DFT results

compound; space group; theory; remark; electron effective mass [m0]
HfTiO4; P-4m2; DFT (LDA); doubtful; 0.96
TiSiC2; P3m1, no. 156; DFT-PBEsol; doubtful; 0.75